Computed values

Within rev-vdW-DF2, the band of the Si-O stretch of OH bonded to Hf and Si (one mode per cell) at the reacting site after the step O-H* + Hf(NEtMe)4 → O-Hf(NEtMe)3* + HNEtMe on SiO₂(101) (α-cristobalite, 4.9 single silanols/nm²) (cell area 1.6 nm²) (remark: the product may have lower forms) is found to have a d_avg of the bonds involved in the stretching mode of 1.664 Å. Within r2SCAN+rVV10, the band of the symmetric C-H stretch of CH3 bonded to N (one mode per cell) at the reacting site after the step O-H* + Hf(NMe2)4 → O-Hf(NMe2)3* + HNMe2 on hydroxylated MgO(111), with 13.1 bridging OH per nm² (0.9 nm² cell) (remark: the product may have lower forms) is found to have a d_avg of the bonds involved in the stretching mode of 1.104 Å and a bond-parallel Cartesian force constant k∥ between the two bonded atoms of 26.5 eV/Å². The band of the antisymmetric N-H stretch of weakly hydrogen-bonded NH2 bonded to Si (4 modes per cell) at the reacting site before the step Ru(chd)(CO)3 → Ru(chd)(CO)2* + CO (chd = 1,3-cyclohexadiene) on β-Si₃N₄(0001) covered with NH₂ (6.0 nm⁻²) and NH (6.0 nm⁻²) (cell area 1.5 nm²) was studied in GGA-PBEsol, where its d_avg of the bonds involved in the stretching mode equals 1.023 Å. Within GGA-PBEsol, the band of the antisymmetric N-C stretch of CH3 bonded to N (the highest in wavenumber of 3 such; one mode per cell) at the reacting site after the step HfCp(NMe2)3 → Hf(C5H5)(NMe2)2* + NMe2* on bare Si(100), with buckled dimers (p(2×2)) (1.2 nm² cell) (remark: the product may have lower forms) is found to have a d_avg of the bonds involved in the stretching mode of 1.447 Å. The band of the Si-H stretch of SiH bonded to three Si (one mode per cell) at the reacting site before the step Cl* + H* → HCl(g) (at neighbouring atoms of two dimers in one row (Si-Cl and Si-H)) on otherwise clean Si0.75Ge0.25(001)-2×1 (2.4 nm² cell) was studied in rev-vdW-DF2, where its d_avg of the bonds involved in the stretching mode equals 1.502 Å. The band of the Mo-O stretch of O bonded to Mo (one mode per cell) at the reacting site after the step MoO2Cl2 → MoO2Cl* + Cl* on Ru(0001), with a quarter layer of O in hcp hollows (2×2) (1.0 nm² cell) was studied in GGA-PBEsol (remark: the product may have lower forms), where its d_avg of the bonds involved in the stretching mode equals 1.695 Å. The band of the O-H stretch of hydrogen-bonded OH bonded to Hf and two La (one mode per cell) at the reacting site after the step O-H* + HfCl4 → O-HfCl3* + HCl on hydroxyl-covered (0001) facet of hexagonal-phase La₂O₃ (10.0 OH/nm²) (cell area 1.2 nm²) was studied in GGA-PBEsol (remark: one of several forms of this termination; the product may have lower forms), where its d_avg of the bonds involved in the stretching mode equals 1.007 Å. The band of the symmetric C-H stretch of CH3 bonded to N (the lower in wavenumber of 2 such; one mode per cell) at the reacting site after the step Hf(NEtMe)4 → Hf(NEtMe)3* + NEtMe* on bare Ge(100), with buckled dimers (p(2×2)) (1.3 nm² cell) was studied in GGA-PBEsol (remark: another conformer than in r2SCAN+rVV10; the product may have lower forms), where its d_avg of the bonds involved in the stretching mode equals 1.112 Å.